First-principles data

At the RPBE on r2SCAN+rVV10 geometries level, one Pb atom on free-standing monolayer 1H-MoS2 with one Mo vacancy (remark: the same calculation in r2SCAN+rVV10 missed its lab check) shows a binding energy at the global-minimum site with respect to the free atom, positive if bound of 3.10 eV, a transition-state energy relative to the isolated atom, for passage through the sheet of -1.68 eV, an energy relative to an adatom on the pristine sheet at its deepest site of -2.51 eV and an energy of the penetration transition state referenced to the adatom on the pristine sheet of -1.08 eV.
According to r2SCAN+rVV10, Li adatom on a free-standing 1H-MoS2 monolayer containing a single top-layer S vacancy (remark: this method missed its lab check) has a binding energy at the global-minimum site with respect to the free atom, positive if bound of 2.76 eV, a transition-state energy relative to the isolated atom, for passage through the sheet of 2.16 eV, an E_f at the lowest-energy site (μ_Li = bulk Li) of -1.14 eV, a ΔETS for passing through the sheet (ref. bulk Li) of 3.78 eV, an energy relative to an adatom on the pristine sheet at its deepest site of -0.85 eV and an energy of the penetration transition state referenced to the adatom on the pristine sheet of 4.07 eV.